Calculated properties

| crystal | space group | case | method | remark | result |
|---|---|---|---|---|---|
| ZrNiSi | Pnma | - | r2SCAN meta-GGA | - | cell volume per atom 15 Å³/atom |
| CaLa$_2$CBi | P4/mmm | - | DFT (PBEsol) | - | mean density of states in a window of roughly ±0.4 eV centred on E$_F$ 0.550 states/eV per atom; polycrystalline shear modulus in the Voigt-Reuss-Hill approximation 39.97 GPa; Young's modulus (Voigt–Reuss–Hill average) 98.45 GPa; elastic tensor component C$_{11}$ 128.9 GPa; elastic tensor component C$_{12}$ 26.07 GPa; elastic tensor component C$_{13}$ 31.69 GPa |
| SrScSn | P4/nmm | - | r2SCAN meta-GGA | - | mean density of states in a window of roughly ±0.2 eV centred on E$_F$ 1.338 states/eV per atom |
| V$_4$CrTe$_4$ | I4/m | - | HSE06 hybrid DFT | - | theoretical band gap 0.7 eV |
| Ca$_4$Mg$_5$Sc(110) | P4/mmm | 8.0 Å thick | MACE-MPA-0 (machine-learned potential) | - | specific surface energy 0.6 J/m^2 |
| Cd2ZnSe3 | Imm2 | (010) surface, 18.9 Å film | HSE06 hybrid DFT | - | specific surface energy 0.3 J/m^2 |
| SnI$_2$O$_6$F$_2$ | P2$_1$ | neutral V$_{\mathrm{F}}$ center (site 2 of 2), 44-atom host supercell | r2SCAN+D3(BJ) | - | net spin magnetisation per cell 1 Bohr magnetons; maximum local spin moment 0.134 Bohr magnetons |
| Ge6SnSi3C6 | Pm | - | r2SCAN meta-GGA | - | mean Si–neighbor distance (3 nearest neighbors) 1.955 Å; mean Sn–neighbor distance (3 nearest neighbors) 2.191 Å |
| 211 MAX phase vanadium aluminum carbide | - | Ti$_{\mathrm{V}}$ center, sublattice concentration 1/16 | OFR2 | - | mean density of states in a window of roughly ±0.4 eV centred on E$_F$ 0.538 states/eV per atom |
| AlB2-type chromium diboride | - | P$_{\mathrm{B}}$ center, 12.5% P-doped | BEEF-vdW | - | mean density of states in a window of roughly ±0.4 eV centred on E$_F$ 0.561 states/eV per atom; spin polarization near E$_F$ 38.48 %; net spin magnetisation per cell 8.161 Bohr magnetons; maximum local spin moment 2.043 Bohr magnetons |
| double perovskite LiLa$_2$MoO$_6$ | - | neutral V$_{\mathrm{O}}$ center (site 3 of 3), 40-atom host supercell | r2SCAN meta-GGA | - | net spin magnetisation per cell 6 Bohr magnetons |
| CFTS(100) | I-42m | 13.5 Å thick | DFT-LDA | not the ground state | mean density of states in a window of roughly ±0.2 eV centred on E$_F$ 0.563 states/eV per atom; spin polarization near E$_F$ -16.40 %; maximum local spin moment 2.917 Bohr magnetons |
| Cs$_2$NaScH$_6$(110) | Fm-3m | 12.5 Å thick | HSE06 hybrid DFT | - | theoretical band gap 3.9 eV |
| Ti$_3$Ge(001) | Cmcm | 9.1 Å thick | r2SCAN+SOC | - | mean density of states in a window of roughly ±0.2 eV centred on E$_F$ 1.288 states/eV per atom |
| RhNi3Ag2 | P1 | - | HSE06 hybrid DFT | doubtful: the cells may differ in a second way, such as a distortion that only some of them made, so their differences needn't come from the stated change | magnetic moment 0.6 μB per atom |
| Rb$_2$TeSe$_2$ | Cc | neutral V$_{\mathrm{Rb}}$ center (7-fold site), 30-atom host supercell | DD-PBE0 | doubtful | net spin magnetisation per cell 1 Bohr magnetons |
| Nb$_2$MoSe$_2$Te$_4$ | P3m1 | S$_{\mathrm{Te}}$ center (site 3 of 4), sublattice concentration 1/16 | r2SCAN+rVV10 | doubtful: the cells may differ in a second way, such as a distortion that only some of them made, so their differences needn't come from the stated change | mean density of states in a window of roughly ±0.4 eV centred on E$_F$ 0.561 states/eV per atom |
| BaPbHf$_2$O$_6$ | Amm2 | - | HISS | - | theoretical largest gap near E$_F$ 5.756 eV; theoretical energy separation between the highest filled and lowest empty states 5.756 eV |
| Ag$_2$HgSiS$_4$ | Pmn2$_1$ | - | r2SCAN+rVV10 | - | median optical transition energy 5.560 eV |
| Chevrel-phase Mo$_3$Te$_4$ | - | Bi$_{\mathrm{Mo}}$ center, sublattice concentration 1/12 | vdW-DF2 | doubtful: it includes the strain energy of another functional's geometry | substitution energy E$_{sub}$ 2.3 eV |
| Sc$_3$NiZn$_2$(010) | Cmmm | 13.7 Å thick | optB88-vdW | - | specific surface energy 1.6 J/m^2 |
| cobalt(10-10) | P6/mmm | 11.2 Å thick | HSE06 hybrid DFT | - | maximum local spin moment 2.119 Bohr magnetons |
| Pd2Au4In5Sn3 | P1 | - | PET-OMAD-S (machine-learned potential) | - | K$_0$ 66 GPa |
| WReS$_4$ | P-1 | sheet, N = 2 layers | rVV10 | - | electron affinity (EA) 5.7 eV |
| WRu$_2$(001) | I4$_1$/amd | 17.6 Å thick | HSE06 hybrid DFT | - | mean density of states in a window of roughly ±0.2 eV centred on E$_F$ 0.579 states/eV per atom |
| rubidium calcium chloride | R3c | neutral V$_{\mathrm{Ca}}$ center, 40-atom host supercell | optB88-vdW | - | net spin magnetisation per cell 1.994 Bohr magnetons; maximum local spin moment 0.236 Bohr magnetons |
| potassium ferrite | I-42d | Ag$_{\mathrm{K}}$ center, sublattice concentration 1/8 | HSE06 hybrid DFT | - | theoretical largest gap near E$_F$ 3.691 eV; theoretical energy separation between the highest filled and lowest empty states 3.691 eV; net spin magnetisation per cell 0.000 Bohr magnetons; maximum local spin moment 3.869 Bohr magnetons |
| SrZnSb2 | P4/nmm | Ca substituting for Sr, 1 in 8 | r2SCAN meta-GGA | doubtful | mean density of states in a window of roughly ±0.4 eV centred on E$_F$ 0.136 states/eV per atom |
| Rb2NbF6 | P-3m1 | - | SG4 | - | mean density of states in a window of roughly ±0.4 eV centred on E$_F$ 0.890 states/eV per atom |
| AgCu$_8$ | I4/mmm | Mg$_{\mathrm{Ag}}$ center, sublattice concentration 1/5 | PET-OMAD-S (machine-learned potential) | - | substitution energy E$_{sub}$ -0.6 eV |
| K3Au3As2 | R-3m | neutral As vacancy, 32-atom cell, from the pure elements | optB88-vdW | doubtful: it includes the strain energy of another functional's geometry | E$_{form}$ 2.2 eV |
| Au$_2$Ag$_{12}$In$_5$(100) | C2/m | 13.1 Å thick | r2SCAN meta-GGA | - | mean density of states in a window of roughly ±0.2 eV centred on E$_F$ 0.326 states/eV per atom |